Simulation summary

(010) InCdAgSe3 surface [Cm], 4.3 Å film / vdW-DF3-opt2 (remark: doubtful: it includes the strain energy of another functional's geometry) / surface energy γ 0.4 J/m2